DFT results

[DFT-r2SCAN] HfMoAs₄ (Cm, no. 8), (0 1 0) surface plane, 8.4 Å slab (remark: doubtful: it includes the strain energy of another functional's geometry): surface energy γ = 1.5 J/m²
[DFT-r2SCAN] Cd₅S₂Se₂Te (I-4m2, no. 119), (1 0 0) surface plane, 4.3 Å slab: surface energy γ = 0.3 J/m²
[WC] low cristobalite (silicon(IV) oxide), (0 0 1) surface plane, 5.3 Å slab (remark: doubtful: it includes the strain energy of another functional's geometry): surface energy γ = 2.0 J/m²; vs experiment: SiO2 (amorphous): mean surface energy = 0.259 J/m² (296 K, surface in air, HF solution calorimetry)
[DFT (LDA)] YSc₄N₅ (I4/m, no. 87), (0 0 1) surface plane, 9.1 Å slab (remark: doubtful: it includes the strain energy of another functional's geometry): surface energy γ = 1.4 J/m²
[vdW-DF] L12 Fe₃Ni, (1 1 1) surface plane, 4.0 Å slab (remark: doubtful: it includes the strain energy of another functional's geometry): surface energy γ = 2.0 J/m²
[DFT-r2SCAN] orthorhombic iron tetraboride, (0 1 0) surface plane, 5.3 Å slab (remark: doubtful: it includes the strain energy of another functional's geometry): surface energy γ = 4.0 J/m²
[DFT-PBEsol] In2SeS (Pmn21), (100) surface, 8.1 Å film: surface energy γ = 0.3 J/m²
[PW91] YIn₂N₃ (Immm, no. 71), (0 1 0) surface plane, 4.8 Å slab (remark: doubtful: it includes the strain energy of another functional's geometry): surface energy γ = 0.7 J/m²
[AM05] SrZnNF (P4/nmm, no. 129), (1 0 0) surface plane, 5.5 Å slab: surface energy γ = 1.0 J/m²
[DFT-PBE] M-type LuTaO4 (C2/c), (010) surface, 10.9 Å film: surface energy γ = 1.3 J/m²
[PET-MAD-S 1.6 (machine-learned potential)] TaNb2N3 (R32), (10-10) surface, 7.4 Å film: surface energy γ = 3.4 J/m²
[DFT-PBEsol] Sc3Al2N5 (C2/m), (100) surface, 17.6 Å film: surface energy γ = 3.1 J/m²